Simulation summary

Ni2In-type Zr2Al, (11-20) face, film 4.9 angstroms in thickness
functional: PET-OMat-S (machine-learned potential)
surface energy γ: 1.50 J m-2

BeHg2Zn2Te5 (R3m), (11-20) face, film 8.8 angstroms in thickness
functional: PET-MAD-S 1.6+D3(BJ) (machine-learned potential)
surface energy γ: 0.33 J m-2

tin(II) sulfide (SnS) (Pnma), (010) face, film 8.0 angstroms in thickness
functional: SCAN
surface energy γ: 0.48 J m-2

MnCo (P-6m2), (11-20) face, film 4.9 angstroms in thickness
functional: PET-OMat-S (machine-learned potential)
surface energy γ: 2.83 J m-2

ordered Hg0.5Zn0.5Se (P3m1), (11-20) face, film 4.1 angstroms in thickness
functional: DFT (PBEsol)
surface energy γ: 0.19 J m-2

molybdenum (Mo), (110) face, film 11.2 angstroms in thickness
functional: DFT (PBE)
surface energy γ: 2.86 J m-2
expt.: Mo (Im-3m): mean surface energy 1.96 J/m² (solid at melting point)

delta-Ni3Sb, (100) face, film 6.4 angstroms in thickness
functional: vdW-DF2
remark: doubtful: it includes the strain energy of another functional's geometry
surface energy γ: 0.79 J m-2

wurtzite MgTe (P63mc), (10-10) surface, 15.8 Å film
functional: DFT (PBEsol)
surface energy γ: 0.33 J m-2